First-principles data

| Compound | Symmetry | System | Method | Remark | Result |
|---|---|---|---|---|---|
| CdHg2Se2Te(110) | Cmc2_1 | 19.8 Å film | PBEsol | - | electron affinity 4.83 eV |
| TaNbMo2 | P4/mmm | substitutional Zr impurity at the Ta site, 1 in 8 | SevenNet-l3i5 (machine-learned potential) | - | substitution energy 0.39 eV |
| BaScTe3(110) | C2/m | 11.0 Å film | PBEsol | - | mean distance to the nearest neighbour 2.918 Å; distance between the film's outermost nuclei 9.090 Å; shortest distance between two atoms 2.765 Å |
| MoAl5 | P6_322 | substitutional In impurity at the Al site (site 2 of 3), 1 in 30 | r²SCAN | - | lattice constant a 4.899 Å; lattice constant c 8.856 Å; mean distance from the doped site to its 12 nearest neighbours 2.836 Å; change in volume per atom 1.351 % |
| TiIr(010) | Cmcm | 8.2 Å film | HSE06 | doubtful: the cells may differ in a second way, such as a distortion that only some of them made, so their differences needn't come from the stated change | density of states within about 0.4 eV of the Fermi level 0.616 states/eV per atom |
| MnAgZn | P4/nmm | (110) surface, 5.9 Å film | HSE06 | doubtful: it includes the strain energy of another functional's geometry | surface energy 1.41 J/m² |
| InGa7TeSe7 | P3m1 | - | rVV10 | - | lattice constant a 3.924 Å; lattice constant c 32.34 Å |
| chalcopyrite LiAlTe2(110) | - | 20.2 Å film | HSE06 | - | electron affinity 3.30 eV |